Simulation summary

| formula | space group | method | highest polar longitudinal frequency [cm-1] |
|---|---|---|---|
| orthorhombic Ba₅Fe₄S₁₁ | Pmn2₁ | r2SCAN+rVV10 and HSE06 | 416 |